{"formula": "4H-silicon carbide", "case": "(Be_Si + F_i) complex, 4H polytype, charge 0, Cs symmetry", "xc": "PBEsol at r2SCAN's lattice", "F–C bond length at the defect [Å]": 1.485, "Be–F bond length at the defect [Å]": 1.535}
{"formula": "Ru(0001)-(2×2) with 0.25 ML of O in hcp sites", "case": "F atom (bonded to C) of intact adsorbed CF2, coverage 0.99 per nm²", "xc": "r2SCAN+rVV10", "remark": "at best metastable, as a reacted form is lower", "bond length d(F-C) [Å]": 1.33, "vertical offset Δz from the highest non-H atom of the pre-adsorption surface [Å]": 1.6}
{"formula": "bixbyite-phase In2O3 (111) surface after fluorination (3.4 × 10¹⁴ bridging F atoms/cm²)", "case": "F atom (in C5HF6O2; bonded to C; one of 6 alike) of reacted hexafluoroacetylacetone (enol) (split into C5HF6O2 (on In) and H (on O)), coverage 0.56 per nm²", "xc": "r2SCAN+rVV10", "remark": "other products may be lower", "bond length d(F-C) [Å]": 1.34, "vertical offset Δz from the highest non-H atom of the pre-adsorption surface [Å]": 1.9}
{"formula": "hydroxylated bixbyite Y2O3(111), with 3.1 bridging OH per nm²", "case": "F atom (in C2F3O2; bonded to C; one of 2 alike) of the adsorbed product of the step OH* + CF3COOH → O2CCF3* + H2O, coverage 0.52 per nm²", "xc": "r2SCAN+rVV10", "remark": "the product may have lower forms", "bond length d(F-C) [Å]": 1.33, "vertical offset Δz from the highest non-H atom of the pre-adsorption surface [Å]": 2.7}